According to PET-OMat-S (machine-learned potential), TaHfWC3 [I4mm] has a compression modulus of 291 GPa.
At the LDA level, WZrO₅ [Pm] (remark: doubtful: it includes the strain energy of another functional's geometry) shows an E_form of -2.91 eV/atom.
At the PBEsol level, β-HgS [F-43m] shows a compression modulus of 60 GPa. In experiments on HgS (phase not stated), the bulk modulus is 68.6 GPa.
At the PET-OMAD-S (machine-learned potential) level, α-sodium hydroxide (ε_[100] = -1%, uniaxial) (remark: doubtful: it relaxed to a cell whose proportions differ from the given one's by over 8%) shows a ΔE vs. the undeformed cell of 0.151 meV atom⁻¹ and a uniaxial tensile stress (negative in compression) of -0.661 GPa.
According to LDA, TlLiOS [P4/nmm] has an E_form of -0.77 eV/atom.
At the PBE+D4 level, In₄P₂AsSb [Pmm2] (ε_[010] = +0.75%, uniaxial) shows a ΔE vs. the undeformed cell of 0.261 meV atom⁻¹ and a uniaxial tensile stress (negative in compression) of 0.428 GPa.
At the PBE level, Ti₅SiN₈ [I4̄] (ε_[100] = +2%, uniaxial) (remark: doubtful: the differences between the cells may be largely numerical noise or rounding) shows a nearest-neighbor distance averaged over all atoms of 1.860 Å.
According to PBE+D2, GeMoN2F4 [Amm2] (remark: doubtful: it includes the strain energy of another functional's geometry) has an E_form of -1.48 eV/atom.